1. iPr-amd adsorbed on Ni-terminated δ-Ni2Si(100) (axes b < a < c), iPr-amd: N,N'-diisopropylacetamidinate: rev-vdW-DF2 minimum bond length from adsorbed-species nitrogen to surface nickel 1.94 Å, minimum bond length from adsorbed-species nitrogen to surface silicon 1.90 Å, max. C-C bond length (adsorbate) 1.53 Å, longest C–N bond in the adsorbed species 1.51 Å
2. NO adsorbed on the clean Ni(111) surface, molecular adsorption, coverage 1.20 nm⁻²: RPBE min. d(N–Ni), adsorbate N to surface Ni 1.89 Å